Simulation summary

## hexagonal boron nitride, nearest-neighbor B_N–Al_B pair, at the measured lattice, charge +3, spin 1/2, about Cs symmetry, nucleus: B with 3 N at 1.43 to 1.55 Å, 2.47 Å from the atom with the most spin
r2SCAN on HSE06 geometries results
remark: in a test radical the isotropic part was over 25% off the all-electron value
isotropic hyperfine parameter a for ¹¹B: 14.1 MHz
dipolar hyperfine coupling T of ¹¹B (A∥ = a_iso + 2T): -0.94 MHz